Calculated properties

Within r²SCAN+D4, NaHF2 in R-3m is found to have a static k value of 5.1.
Within r2SCAN, Cs2KInBr4 in P2/m (at 3 GPa) is found to have a volume per atom of 36.5 A^3/atom.
Ba2Zn4Al2SiGe in Amm2 (-1.5% uniaxial strain along [001]) was studied in r²SCAN+SOC, where its volume per atom equals 21.6 A^3/atom.
Within HSE06, V2MoW in Pmmm is found to have a calculated E_gap of 0.00 eV.